Formula & Symmetry & System & Method & Remark & Result \\
\hline
α-quartz SiO$_2$ & P3$_2$21, #154 & substitutional S impurity at the O site, total magnetic moment 1 μB for q = +1 and 0 μB for q = 0 & DFT-r2SCAN & such energies were too low in their lab check & vertical luminescence energy for conduction-band electron capture, initial defect charge +1 4.79 eV; vertical photoionization energy for hole emission from charge state +1 1.81 eV \\
amorphous InGaZnO$_4$ quenched at 270 K/ps & - & O atom (bonded to 2 In and 2 Zn at 2.00 to 2.27 Å), non-defective cell, melt-quench realization 3 & r2SCAN with semicore states & such values missed their lab check; a learned potential made the glass; the sign means little, as η is near 1 & ¹⁷O quadrupole coupling C_Q (eQV_zz/h) -2.22 MHz \\